First-principles data

Calculations on Cd$_2$Mg$_2$S$_3$Se [P3m1, No. 156] with PET-OMat-S (machine-learned potential) yield an enthalpy of formation of -1.01 eV atom⁻¹.
With r²SCAN, we obtain for LiTi$_2$ [I4/mmm, No. 139] an enthalpy of formation of 0.15 eV atom⁻¹.